ZrAs2Se5 (Pnma) was studied in r2SCAN+rVV10, where its heat of formation equals -0.67 eV per atom.